Calculated properties

- half-Heusler TiPtGe (F-43m), La substituting for Ti, 1 in 8: PBEsol (remark: doubtful) net spin moment of the cell 0.296 μB, largest spin moment on one atom 0.023 μB
- ThTlTe₂Br (P2₁/m, monoclinic): PET-OMat-S (machine-learned potential) lowest optical phonon at the zone centre (negative if imaginary) 16.07 cm⁻¹
- sodium lithium barium hydride (NaLiBa₂H₆) (P4/mmm, tetragonal), Cd_{Na}, 1 in 4: LDA (remark: doubtful: it includes the strain energy of another functional's geometry) substitution energy 1.17 eV
- rhodium platinum germanide (RhPtGe₂) (Pmn2₁, orthorhombic), Ag_{Rh}, 1 in 8: r2SCAN density of states within about 0.4 eV of the Fermi level 0.252 states/eV per atom
- MgTi3C (Pm-3m), In substituting for Mg, 1 in 8: SG4 density of states within about 0.4 eV of the Fermi level 0.645 states/eV per atom
- calcium platinum palladium phosphide (Ca₂Pt₂Pd₂P₃) (I4̄m2, tetragonal), (100)-oriented surface, 6.1 Å film: HSE06 calculated band gap 0.00 eV
- intermetallic Hf₄Pt₄Zn₃Cd (P1̄, triclinic): r2SCAN volume 17.4 Å³/atom
- delafossite CuGaO2 (R-3m), (10-10) surface, 6.0 Å film: r2SCAN mean distance to the nearest neighbour 1.830 Å, distance between the film's outermost nuclei 5.206 Å, shortest distance between two atoms 1.719 Å
- Hf2PdNi3Al2 (P3m1), (11-20) surface, 4.1 Å film: r2SCAN density of states within about 0.2 eV of the Fermi level 0.723 states/eV per atom
- sodium gallium iodide (Na₃GaI₄) (I4/mmm, tetragonal), neutral Na_{Ga}, 32-atom cell, from the pure elements: PBEsol defect formation energy -1.95 eV
- La3InSn3 (P-1), neutral La vacancy (8-fold site), 28-atom cell: PBEsol density of states within about 0.4 eV of the Fermi level 0.687 states/eV per atom
- sodium strontium lanthanum fluoride (NaSrLaF₆) (P3, trigonal), O_{F} (next to 8 F, 1 La, 1 Na and 2 Sr), 8.33% O: HSE06 calculated widest gap near the Fermi level 4.012 eV, calculated gap between filled and empty levels 3.667 eV, net spin moment of the cell 1 μB, largest spin moment on one atom 0.912 μB
- ordered Sn₀.₄₃₇₅Ge₀.₅₆₂₅ (P3m1, trigonal), neutral V_{Sn} (site 7 of 7), 48-atom cell, Ge-rich: optB86b-vdW (remark: doubtful: it includes the strain energy of another functional's geometry) defect formation energy 1.17 eV
- chalcopyrite AgInSe2 (I-42d), Pt substituting for In, 1 in 8: PBEsol calculated gap between filled and empty levels 0.000 eV
- SrH₂S₂ (P3̄m1, trigonal): SCAN+rVV10 calculated widest gap near the Fermi level 3.788 eV, calculated gap between filled and empty levels 3.788 eV
- silver bismuth fluoride (AgBi₂F₈) (C2/m, monoclinic), (110)-oriented surface, 3.5 Å film: PBEsol surface energy 0.22 J/m2